B3LYP-D4/C-PCM gives the first transition state in the aqueous cleavage of the Si-H bond of Si(AsH2)(SiH3)(OH)-H (a cluster model of silicon with arsenic) by water (3 further explicit waters, in pure water, associative path; at this point: Si-O forms and 2 H transfers) a Si-H distance (bond to the leaving group) of 1.560 Å, a magnitude of the imaginary frequency of 356 cm-1, a Si-O distance (forming bond) of 1.816 Å and an angle between the forming bond and the bond to the leaving group of 171 degrees.
r²SCAN+rVV10 predicts that H2S adsorbed on bare TiC(100) (coverage 0.82 per nm², intact) (remark: at best metastable, as a reacted form is lower in r2SCAN+rVV10) has a shortest bond from adsorbate S to surface Ti of 2.73 Å and a largest change in S-H bond length on adsorption of 0.005 Å.
DFT (r2SCAN) predicts that interstitial B at the coincidence interface of tetragonal WSi2(110) with Si-terminated 3C-SiC(111) (most stable site, one solute atom per 0.71 nm², matched at 4:9 surface cells, rotated by 0.2°, SiC strained by -1.7% and -2.5%) (remark: an idealized interface, with no sites tried inside the SiC) has a shortest B-Si distance from the solute of 1.88 Å, a shortest B-W distance from the solute of 2.44 Å, a Bader charge of the B solute of -2.30 e and a Voronoi volume of the B solute of 10.1 Å³.
r²SCAN+rVV10//rev-vdW-DF2 gives the decomposition of surface-bound SiI₂OCH(CH₃)₂ to surface-bound CH₃CH(CH₃)O and SiI₂ on silicon-terminated C54-TiSi₂(111) (remark: not checked against measurements) a reaction energy (each species adsorbed separately) of 0.28 eV.
r²SCAN + T-matrix and Boltzmann transport predicts that As_In in InN (charge +2, no free-carrier scattering, 1e20 defects/cm³, averaged over directions) (remark: this method missed its lab check on dopants that give free carriers; the defect's scattering is probably a little low) has a lattice thermal conductivity at 300 K (with only the defect's force-constant change) of 68.5 W/(m K).
transition-state theory on r²SCAN+rVV10 gives the reaction O-H* + MoO2Br2 → O-MoO2Br* + HBr at a full inhibitor layer of (dimethylamino)trimethylsilane (bound by SiMe3(NMe2) + H* → SiC3H9* + C2H7N; 2.8 per nm²) on a-SiO₂ with a surface OH coverage of 4.1 per nm² (1.45 nm² cell, gas at 10 Pa) (remark: not checked against measurements; one patch of a glass that a learned potential made; the slab has a lower form; with estimated vibrations) a log10 of the net rate per site in s⁻¹, ignoring competing reactions (250 °C) of -9.1, a log10 of the net rate per site in s⁻¹, ignoring competing reactions (400 °C) of -7.4 and a log10 of the net rate per site in s⁻¹, ignoring competing reactions (550 °C) of -6.2.
RPBE//rev-vdW-DF2 gives the Ru(0001)-mediated dissociation Si(CH₃)(OC(CH₃)(CHC(CH₃)(O)))_ad → SiOC(CH₃)(CHC(CH₃)(O))_ad + CH₃_ad (remark: not checked against measurements) a reaction energy (each species adsorbed separately) of 0.60 eV.
HISS predicts that substitutional F at the O site in amorphous InGaZnO₄ quenched at 270 K/ps (at an O site originally bonded to Zn at 1.93 Å, In at 2.06 Å, In at 2.13 Å, Fermi level at the conduction band minimum, against ½F2 and ½O2) (remark: a learned potential made the glass; not checked against measurements; one site in one model) has a formation energy (charge +1) of -1.26 eV and a formation energy (charge -1) of 0.51 eV.
harmonic transition-state theory on rev-vdW-DF2 predicts that Mo(110): BHOC(CH₃)(CHC(CH₃)(O))* -> BOC(CH₃)(CHC(CH₃)(O))* + H* (remark: this method missed its lab check on barriers) has a log10 of the forward rate constant in s⁻¹ (200 °C) of 11.0, a log10 of the forward rate constant in s⁻¹ (300 °C) of 11.5, a log10 of the forward rate constant in s⁻¹ (400 °C) of 11.8 and a log10 of the backward rate constant in s⁻¹ (300 °C, per site at unit coverages) of 11.1.
transition-state theory on HSE06-D3(BJ)//r²SCAN+rVV10 gives H2O adsorbed on a full inhibitor layer of bis(dimethylamino)dimethylsilane (bound by SiMe2(NMe2)2 + H* → SiC4H12N* + C2H7N; 2.3 per nm²) on hydroxylated m-ZrO₂(1̄11) with 4.5 × 10¹⁴ bridging OH/cm² (1.33 nm² cell, gas at 10 Pa) (remark: r2SCAN+rVV10 missed its lab check on layers' densities and losses) a log10 of the equilibrium fractional coverage by the intact molecule, ignoring reactions (250 °C) of -3.7.
rev-vdW-DF2 predicts that dissociation of adsorbed COH into CO* and H* on Si-terminated CoSi₂(111) (remark: this method missed its lab check) has an activation barrier from the adsorbed reactant of 0.52 eV.
r²SCAN+rVV10 gives a shorted capacitor of wurtzite Al0.67Sc0.33N (0001) on Ti-ended TiN(111) and under Al(111) (8 cation planes thick, ordered alloy with zigzag chains of the rarer cation, rock-salt TiN and fcc Al strained to fit the film, abrupt single-domain model, polarized away from the top interface) (remark: not checked against measurements) a mean out-of-plane polar cation-anion offset in the bulk of 0.50 Å.
ωB97M-V/SMD//B3LYP-D4 with no outer waters predicts that aqueous P2O7⁴⁻ (singlet; ligand, in any protonation state: pyrophosphate) has a HOMO energy of -8.695 eV, a LUMO energy (may be a diffuse state) of 1.201 eV, a continuum solvation energy of -3196.1 kJ/mol and a dipole moment (about the center of mass) of 1.78 D.
hybrid DFT (HSE06) predicts that As on N's site next to a vacancy of Ga in wurtzite GaN in P63mc (charge -2, spin 1/2, about Cs symmetry, nucleus: Ga with 3 N at 1.95 to 1.97 Å and 1 As at 2.36 Å, 2.36 Å from the atom with the most spin, mean of 2 alike) has a quadrupole coupling eQVzz/h of ⁶⁹Ga of 12.8 MHz, a field-gradient asymmetry η of 0.57, a net spin on the atom (in its Voronoi cell) of 0.051 electrons, a net s spin on the atom (in its PAW sphere) of 0.005 electrons, a net p spin on the atom (in its PAW sphere) of 0.015 electrons and a net d spin on the atom (in its PAW sphere) of 0.005 electrons.
r²SCAN+rVV10 predicts that an O atom (in C3H6O2; bonded to H and C) of reacted EtCOOH (inserted into a surface Si-Si bond) on Si(100)-(2×1), with one H on each dimer atom (coverage 0.85 per nm²) (remark: other products may be lower) has a bond length O-H of 0.97 Å, a bond length O-C of 1.42 Å and a height above the adsorbate-free surface's top heavy atom of 1.8 Å.
DFT (r2SCAN) predicts that an O atom (bonded to 2 In and 1 Ga; 2.58 Å from the defect) at interstitial H (charge -1; as H on metal; nearest metals Ga at 1.8 Å, In at 2.1 Å, Zn at 2.6 Å, Zn at 2.7 Å and In at 3.0 Å) in a-InGaZnO (In:Ga:Zn = 2:1:1) (remark: such values missed their lab check; a learned potential made the glass; usually not the lowest form at this charge) has a quadrupole coupling C_Q of ¹⁷O of 4.24 MHz and a field-gradient asymmetry η of 0.51.
r²SCAN+rVV10 gives the ligand transfer O* + SF4 → O-SF3* + F*, which hands F to a top In atom (originally bonded to 5 O) on clean bixbyite In₂O₃(111) (1.78 nm² cell) (remark: not checked against measurements; a lower path may exist; other bonds change too; the ligand ends on another atom) a reverse barrier of 1.74 eV.
HSE06 ΔSCF on r²SCAN+rVV10 geometries gives a P atom (in Cl2P; bonded to 2 Cl, and to O of the surface) of reacted PCl3 (split into Cl2P (on O) and HCl (with H from the slab, with no bond to the surface)) on amorphous Al₂O₃ surface at a coverage of 7.2 OH per nm² (coverage 0.90 per nm²) (remark: not checked against measurements; one small patch, and a learned potential made the glass; the surface is metastable, as it has a lower form; other products may be lower) a core-level P 2p3/2 binding-energy shift (relative to P bonded to 3 Cl in gaseous PCl3) of -1.78 eV.
DFT (r2SCAN) gives an O atom (neighbours Ga at 1.87 Å (which has 4 O), Zn at 1.97 Å (4 O), Zn at 2.00 Å (4 O), Zn at 2.17 Å (4 O)) in amorphous oxide of Ga and Zn in the atomic ratio 1:2 (defect-free, quenched sample 1) (remark: not checked against measurements; a learned potential made the glass) an initial-state O 1s binding-energy shift (relative to its element's mean in the defect-free film) of 0.67 eV.
one-shot HSE06 on r²SCAN+rVV10 orbitals and geometries predicts that a free-standing (010) film of 2 cation layers cut from polar orthorhombic (Pca21) HfO2 (polar axis c, bare) (remark: not checked against measurements) has a surface energy (mean of both faces) of 1.80 J/m², an energy relative to the bulk monoclinic (P21/c) phase of 1549.8 meV per cation and an energy of the crystal that it was cut from relative to the bulk monoclinic (P21/c) phase of 71.9 meV per cation.
DFT (r2SCAN) gives the F-on-O substitution in a metal-insulator-metal stack (monoclinic HfO₂(010), W(110) electrodes, 5.6 added O/nm²) (9.9 Å from the electrode's outer plane at interface 1, in the monoclinic HfO2, at a site bonded to 3 Hf, 9.4×10¹³ per cm²) (remark: one site in one model; not checked against measurements) a formation energy at the electrode's Fermi level (against F2 molecules and O2 molecules) of 0.44 eV.
r²SCAN+rVV10 predicts that the reaction HCl(g) → Cl(surface) + 1/2 H2(g) on initially clean TiN(100) after adsorption of 5.6 Cl atoms per nm² (0.71 nm² cell) (remark: not checked against measurements) has a mean reaction energy (from zero up to this coverage) of -1.65 eV.
r²SCAN-D4/SMD//B3LYP-D4 with no outer waters predicts that the aqueous conversion of [CeF(H2O)7]³⁺ (square antiprismatic, singlet) to [CeF(H2O)8]³⁺ (tricapped trigonal prismatic, singlet) (balanced by liquid water) (remark: not checked against measurements) has a standard Gibbs energy change at 25 °C of 0.2 kJ/mol.
DFT (r2SCAN) gives H trapped at a vacancy of Ta in TaN in P-62m (the lowest of the inequivalent Ta sites, H next to 3 Ta and 6 N) a vibrational energy ħω of H in the fixed host (lowest of three modes) of 138 meV, a vibrational energy ħω of H in the fixed host (middle of three modes) of 159 meV and a vibrational energy ħω of H in the fixed host (highest of three modes) of 175 meV.